{"compound": "BiCuTiO4", "space_group": "Aem2", "method": "r²SCAN+rVV10", "energy of formation [eV per atom]": -2.04}